First-principles data

1. monoclinic Al5InN3As3 (Cm), neutral v_N center (next to 4 Al), 36-atom cell: DFT-PBEsol electronic density of states near the Fermi level (within about 0.4 eV) 0.116 states/eV per atom
2. orthorhombic Al3RuNb8C4 (Imm2), neutral v_Nb center (site 2 of 4), 32-atom cell: hybrid DFT (HSE06) electronic density of states near the Fermi level (within about 0.4 eV) 0.311 states/eV per atom
3. tetragonal Cu2Pd (I4/mmm): vdW-DF-cx electronic density of states near the Fermi level (within about 0.2 eV) 0.275 states/eV per atom, ⟨v_F⟩ 8.600 10⁵ m/s
4. Pd3NiSn6 (P21/c), neutral Sn vacancy (next to 1 Ni, 4 Pd and 4 Sn), 40-atom cell: hybrid DFT (HSE06) electronic density of states near the Fermi level (within about 0.4 eV) 0.352 states/eV per atom
5. Rh4Ir, (110) slab, about 8 Å thick ({210} on the underlying cubic axes), with Pt for the outermost Rh: PBEsol+DMFT long-time d-shell moment in the paramagnet (maximum over sites) 0.151 μ_B, maximum equal-time d-shell moment 1.306 μ_B, mass enhancement m*/m 1.131
6. monoclinic ordered Ba1.5Sr0.5CuAsO (Pm): hybrid DFT (HSE06) G_VRH 30.19 GPa, polycrystalline Young's modulus (Hill) 75.90 GPa, ΔH_mix relative to Ba2CuAsO (P21/m) and Sr2CuAsO (P21/m) 15.26 meV/atom, Poisson's ratio ν_H in the Hill approximation 0.257, polycrystalline P-wave velocity 4.051 km s⁻¹, polycrystalline shear wave velocity 2.316 km s⁻¹
7. cubic GaCo2Ge (Fm-3m), neutral v_Ge center, 32-atom cell: PBEsol+DMFT long-time d-shell moment in the paramagnet (maximum over sites) 0.310 μ_B, maximum equal-time d-shell moment 1.386 μ_B
8. InAg2MgF7 weberite, Hg_In center, 1 in 4: MACE-MPA-0 (machine-learned potential) ΔE_sub 4.18 eV